crystal & space group & theory & net magnetic moment μ [Bohr magnetons per atom] \\
\hline
BaPdSr3 & Pm-3m, #221 & DFT-r2SCAN & 0.07 \\
PtTe & R-3m, #166 & rev-vdW-DF2 & 0.00 \\